| formula | space group | case | theory | result |
|---|---|---|---|---|
| Nb4N5 | P-3m1 | - | r2SCAN | density 7.74 g/cm³; energy above competing phases 177 meV/atom; cohesive energy 6.59 eV/atom; states at Fermi level 0.38 per eV per atom |
| Cu3CdO4 | Pm-3n, no. 223 | - | r2SCAN+U | net moment 0.00 μB/atom |
| W4Ni2Rh3Ir7 | Pm | - | r2SCAN | density 18.61 g/cm³; energy above competing phases 12 meV/atom; cohesive energy 7.02 eV/atom; states at Fermi level 0.71 per eV per atom |
| Pd4Pt4Sn | I4/mmm, no. 139 | - | r2SCAN | density 15.73 g/cm³; cohesive energy 4.91 eV/atom; states at Fermi level 1.159 per eV per atom |
| W2NiPt3 | Pma2 | neutral Ni vacancy | r2SCAN | change of the net moment by a vacancy 0.00 μB |
| Ir3Pt5P3 | Pmmm, no. 47 | - | r2SCAN | shear modulus 72 GPa; Young's modulus 197 GPa |
| Sc2CuSi | Amm2, no. 38 | - | r2SCAN+rVV10 | net moment 0.00 μB/atom |
| Gd5IrSb4 | I4/m, no. 87 | - | r2SCAN+rVV10 | energy of formation -1.09 eV/atom |